Computed values

Cu2O(100) slab with 5.6 bridge-bonded OH per nm² (native Cu oxide model), reaction O-H* + Hf(OtBu)4 → O-Hf(OtBu)3* + tBuOH (Hf(OtBu)4 = tetrakis(tert-butoxo)hafnium), supercell area 1.43 nm², p_gas = 10 Pa; transition-state theory on optB88-vdW//r²SCAN+rVV10 (remark: r2SCAN+rVV10 missed its lab check on sticking probabilities; crowded by its periodic images; includes a rearrangement of the surface); log10(r_net / s⁻¹) per site at 150 °C, competing reactions neglected: 4.1; log10(r_net / s⁻¹) per site at 250 °C, competing reactions neglected: 4.0; log10(r_net / s⁻¹) per site at 350 °C, competing reactions neglected: 3.1; log10(r_net / s⁻¹) per site at 450 °C, competing reactions neglected: 1.9